| Compound | Space group | System | Theory | Remark | Result |
|---|---|---|---|---|---|
| cubic nickel disilicide | Fm3̄m, no. 225 | interstitial Ru (Ruᵢ) | r²SCAN | not checked against measurements; it pushes an atom of Ni off its site | solution energy of Ru relative to bulk Ru 0.19 eV |
| trigonal ditungsten carbide | P3̄1m, no. 162 | bound Cl–vacancy pair, with the vacancy on the W site,, Cl at W vacancy, 3 W and 5 C neighbours, host C displaced off lattice sites, vacancy formation included, Cl from HCl releasing H₂, elemental W reference | r²SCAN | not checked against measurements | solution energy E_sol excluding zero-point energy 3.82 eV; zero-point-corrected energy of solution ΔE_sol 3.83 eV |
| an extra Ni atom in amorphous SiO2 of low density | - | charge +1, Fermi level at mid-gap, mean over cells' lowest sites | DD-PBE0 on r2SCAN geometries | not checked against measurements; the glass is a bond-switching model | E_sol vs. isolated Ni atom -2.11 eV |
| hexagonal palladium silicide | P6̄2m, no. 189 | W at the Pd position (W_Pd), most stable of the symmetry-inequivalent sites | optB86b-vdW on r2SCAN geometries | not checked against measurements | heat of solution of tungsten (references: bulk W and bulk Pd) 2.36 eV |
| an extra Ba atom in porous organosilicate glass (SiCOH) with two methyl groups to three Si | - | charge +1, Fermi level at mid-gap, mean over cells' lowest sites | HSE06 on r2SCAN geometries | not checked against measurements; the glass is a bond-switching model | E_sol vs. isolated Ba atom -2.58 eV |
| trigonal divanadium nitride | P3̄1m, no. 162 | bound B–vacancy pair, with the vacancy on the V site,, 1 N around B, vacancy creation plus B insertion, α-boron and elemental V reservoirs | r²SCAN | not checked against measurements | solution energy E_sol excluding zero-point energy 3.07 eV |
| cubic titanium carbide | Fm3̄m, no. 225 | Fe at the C position (Fe_C) | optB86b-vdW on r2SCAN geometries | not checked against measurements | dissolution energy of Fe with bulk Fe and diamond as reference states 4.57 eV |
| cubic gold | Fm3̄m, no. 225 | interstitial B (Bᵢ), ground-state site, B–Au coordination number 6, boron uptake from B₂H₆ with H₂ evolution | r²SCAN | this method missed its lab check on heats of solution | solution energy E_sol excluding zero-point energy 2.03 eV; zero-point-corrected energy of solution ΔE_sol 1.68 eV |
| Na₂Si₂O₅ in non-crystalline form | - | one H2 molecule, energetically preferred site in one glass model, centered 2.83 Å from the nearest atom of the unperturbed network, closest approach H–O at 2.53 Å | PBE0-D3(BJ) on r2SCAN+rVV10 geometries | not checked against measurements; a learned potential made the glass | solution energy E_sol (gas-phase reference, negative = bound) -0.21 eV |
| an extra Al atom in amorphous As2Se3 | - | charge +1, Fermi level at mid-gap, mean over cells' lowest sites | DD-PBE0 on r2SCAN geometries | not checked against measurements; a learned potential made the glass; the guest binds to a flaw of the glass in some cells | E_sol vs. isolated Al atom -4.89 eV |
| Ge atom inserted into amorphous TiN | - | largest interstitial voids as initial sites, relaxed, arithmetic mean over sites | RPBE on r2SCAN geometries | not checked against measurements; a learned potential made the glass; the glass settled further at some sites | solution energy referenced to bulk Ge 1.27 eV |
| cubic ruthenium monosilicide | Pm3̄m, no. 221 | Rh at the Ru position (Rh_Ru), rich limits from the elemental reference phases or the onset of spontaneous vacancy formation, neglecting secondary compound phases | r²SCAN | not checked against measurements | Rh impurity formation energy in the Ru-rich limit, referenced to bulk Rh -0.73 eV; Rh impurity formation energy in the Si-rich limit, referenced to bulk Rh -1.00 eV |
| hexagonal tantalum nitride | P6̄2m, no. 189 | Pt at the Ta position (Pt_Ta), most stable of the symmetry-inequivalent sites | RPBE on r2SCAN geometries | not checked against measurements; may not be converged with the cell's size | heat of solution of platinum (references: bulk Pt and bulk Ta) 3.81 eV |
| ZrSiO₄ in non-crystalline form | - | one H2O molecule, energetically preferred site in one glass model, centered 2.42 Å from the nearest atom of the unperturbed network, closest approach H–O at 1.60 Å | r2SCAN on r2SCAN+rVV10 geometries | not checked against measurements; a learned potential made the glass; bonds of the glass change; for the intact gas, which may also react with the glass | solution energy E_sol (gas-phase reference, negative = bound) -1.06 eV |
| WSi2 | I4/mmm | Os on Si's site, rich limits set by the pure elements or spontaneous vacancies, ignoring other compounds | optB86b-vdW on r2SCAN geometries | not checked against measurements; may not be converged with the cell's size | Os impurity formation energy in the W-rich limit, referenced to bulk Os 3.09 eV; Os impurity formation energy in the Si-rich limit, referenced to bulk Os 3.55 eV |
| tetragonal Ru₂Al₃ | I4/mmm, no. 139 | W at the Ru position (W_Ru), rich limits from the elemental reference phases or the onset of spontaneous vacancy formation, neglecting secondary compound phases | RPBE on r2SCAN geometries | not checked against measurements | W impurity formation energy in the Ru-rich limit, referenced to bulk W 2.34 eV; W impurity formation energy in the Al-rich limit, referenced to bulk W 0.66 eV |